| formula | symmetry | case | functional | remark | isotropic ⁹¹Zr hyperfine coupling a [MHz] |
|---|---|---|---|---|---|
| monoclinic zirconium(IV) oxide | P2_1/c, #14 | F–H defect pair (F_i–H_i), charge +1, spin 1/2, about C1 symmetry, nucleus: Zr with 7 O at 2.06 to 2.27 Å, 3.06 Å from the atom with the most spin | DD-PBE0 on HSE06 geometries | the isotropic part is numerically unsure by about 3 MHz; the isotropic part lacks core polarization | 3.69 |
| monoclinic HfZrO4 (hafnium zirconate) | Pc, #7 | Ti incorporated on the Hf sublattice, polar orthorhombic phase, Hf and Zr in alternate (001) planes, charge -2, spin 1, about C1 symmetry, nucleus: Zr with 7 O at 2.05 to 2.34 Å, 3.38 Å from the atom with the most spin | HSE06 | hardly checked against measurements for such a metal; the isotropic part is numerically unsure by about 3 MHz; the isotropic part lacks core polarization | 1.49 |